DFT results

We ran r²SCAN+rVV10 on the reaction SiH2Cl2(g) → SiHCl2* + H* (dissociative adsorption) at the two atoms of the upper terrace's last dimer (bare Si and bare Si) on clean vicinal Si(001)-2×1 with rebonded SB steps (lateral cell area of 4.73 nm²) (remark: not checked against measurements; the steps were kept buckled, though a level form with spins is lower in some methods) and found that its E_ads of the unreacted molecule (negative = bound) is -0.50 eV and its reaction energy ΔE, separated reactants → product is -2.22 eV.